{"compound": "DyNiB₄", "space_group": "I4/mmm", "method": "r²SCAN", "remark": "metallic, and in good metals electrons carry most of the heat", "bulk over shear modulus": 1.33, "longitudinal sound speed [km/s]": 7.37, "transverse sound speed [km/s]": 4.51, "mean sound speed [km/s]": 4.98, "Debye temperature [K]": 690, "minimum lattice thermal conductivity [W/(m K)]": 2.0}